Q: What does r2SCAN give for BeAl2O4 in Fd-3m?
A: The magnetic moment per atom is 0.00 μB/atom.

Q: What does r2SCAN give for Ra2Pd2Au in Cmce?
A: The magnetic moment per atom is 0.00 μB/atom.